Computed values

compound, space group, system, theory, lowest zone-center optical phonon frequency (negative if imaginary) [1/cm]
ZnTe, F-43m, +2% biaxial strain in the (111) plane, PBE, 157.4